{"formula": "B1 cadmium(II) oxide", "xc": "r²SCAN", "θ_D^el [K]": 365.3, "measured": "Debye temperature = 415 K (cubic)"}
{"formula": "monoclinic Zn2BaRb2S4", "sg": "#12", "xc": "r²SCAN", "θ_D^el [K]": 213.7}
{"formula": "tetragonal Li5PTe", "sg": "#123", "xc": "DFT-LDA", "θ_D^el [K]": 431.9}
{"formula": "orthorhombic PtZr2Si2", "sg": "#71", "xc": "GGA-PBEsol", "θ_D^el [K]": 449.1}
{"formula": "orthorhombic Ti6Co5", "sg": "#71", "case": "same cell size and shape as Co5Al6", "xc": "GGA-PBEsol", "θ_D^el [K]": 387.6}
{"formula": "LiSr2AgP2", "sg": "P-6m2", "xc": "r²SCAN", "θ_D^el [K]": 352.7}
{"formula": "orthorhombic Zn5Ru6P", "sg": "#71", "xc": "GGA-PBEsol", "θ_D^el [K]": 377.3}
{"formula": "rhombohedral MoSc6O12", "sg": "#148", "xc": "GGA-PBEsol", "θ_D^el [K]": 620.7}
{"formula": "rhombohedral ordered Hg0.5Mg0.5S", "sg": "#160", "xc": "AM05", "θ_D^el [K]": 213.0}
{"formula": "cubic GaMn2Nb", "sg": "#225", "xc": "r²SCAN", "θ_D^el [K]": 370.6}
{"formula": "orthorhombic ZnTi2Zr2", "sg": "#65", "case": "same cell size and shape as Zr2Ti2Ag", "xc": "GGA-PBEsol", "θ_D^el [K]": 296.3}
{"formula": "NiCu5", "sg": "Cmmm", "case": "at 5 GPa", "xc": "r²SCAN", "θ_D^el [K]": 405.0}
{"formula": "Na2BrI", "sg": "P4/mmm", "xc": "SevenNet-l3i5 (machine-learned potential)", "θ_D^el [K]": 167.2}
{"formula": "monoclinic In2Li2SiS6", "sg": "#9", "xc": "r²SCAN", "θ_D^el [K]": 287.1}
{"formula": "Cu2AuIn4", "sg": "C2/m", "xc": "r²SCAN", "θ_D^el [K]": 214.1}
{"formula": "orthorhombic ordered Hf0.5Zr0.25Ti0.25N", "sg": "#47", "xc": "GGA-PBEsol", "θ_D^el [K]": 603.7}
{"formula": "monoclinic PtCaP6", "sg": "#12", "case": "same cell size and shape as SrPtP6", "xc": "r²SCAN", "θ_D^el [K]": 297.3}
{"formula": "Au9Li2Cu", "sg": "Cmmm", "xc": "GGA-PBEsol", "θ_D^el [K]": 183.0}
{"formula": "TiCoAl2", "sg": "P4/mmm", "xc": "r²SCAN", "θ_D^el [K]": 616.0}
{"formula": "monoclinic AlIn5As6", "sg": "#6", "xc": "PET-MAD-S 1.6 (machine-learned potential)", "θ_D^el [K]": 246.9}
{"formula": "orthorhombic platinum digermanide", "sg": "#58", "xc": "HSE", "θ_D^el [K]": 313.4}
{"formula": "hexagonal LuNaTe2", "sg": "#194", "xc": "GGA-PBEsol", "θ_D^el [K]": 168.8}
{"formula": "Au3Ag", "sg": "I4/mmm", "xc": "HSE", "θ_D^el [K]": 169.2}
{"formula": "orthorhombic FeHf2Si", "sg": "#59", "xc": "MACE-MPA-0 (machine-learned potential)", "θ_D^el [K]": 306.2}